First-principles data

According to r2SCAN, Li_Ni in a-Ni<sub>55</sub>W<sub>45</sub> (mean value over the sites sampled) (remark: a learned potential made the glass) has a Bader charge of Li of 0.81 e, a Bader volume of Li of 2.7 Å³, a magnetic moment of Li of 0 μB and a distance from Li to its nearest atom of 2.30 Å.
According to r2SCAN, the Mg<sub>Hf</sub>–Li<sub>i</sub> center in monoclinic HfO<sub>2</sub> in #14 (charge -1, atom: Li with 5 O at 1.90 to 2.07 Å, 1 Mg at 2.30 Å and 1 Hf at 2.71 Å, part of the defect) has a Bader charge of Li (ground state) of 0.84 e.